Calculations on Y4AsTeSe2 (P2/m) with r2SCAN+rVV10 yield a shear modulus of 45.0 GPa, a Young's modulus of 113 GPa, a Poisson ratio of 0.26, a density of 5.89 g/cm³, a hydrostatic bulk modulus of 78.3 GPa and a universal anisotropy index of 1.5.

With r²SCAN, we obtain for Y3RhGa3Sn2 (P-62m) a mean Bader basin volume (Y) of 16.6 Å³, a mean Bader basin volume (Rh) of 22.8 Å³, a mean Bader basin volume (Ga) of 19.5 Å³ and a mean Bader basin volume (Sn) of 32.5 Å³.

With r²SCAN, we obtain for Sc3CoRu2Ga3 (P-62m, No. 189) an interband ε2 (3 eV) of 15 and an interband ε2 (5 eV) of 9.2.

Calculations on BaSrInWO6 (C2/c) with r2SCAN+U yield a computed band gap of 1.59 eV.